First-principles data

V + Fe system (two neutral atoms in free space), state: lowest found, energy reference: free atoms / scalar-relativistic CCSD(T) (remark: not checked against measurements) / pair potential V(r) at r = 0.25 Å 6740.6 eV / pair potential V(r) at r = 0.3 Å 4309.5 eV / pair potential V(r) at r = 0.35 Å 2898.0 eV / pair potential V(r) at r = 0.4 Å 2044.3 eV / pair potential V(r) at r = 0.45 Å 1490.4 eV / pair potential V(r) at r = 0.5 Å 1062.9 eV
Sn + Xe system (two neutral atoms in free space), state: lowest found, energy reference: free atoms / scalar-relativistic ωB97M-V (remark: not checked against measurements) / pair potential V(r) at r = 2.4 Å 1.927 eV / pair potential V(r) at r = 2.6 Å 0.820 eV / pair potential V(r) at r = 2.8 Å 0.280 eV / pair potential V(r) at r = 3 Å 0.030 eV / pair potential V(r) at r = 3.25 Å -0.086 eV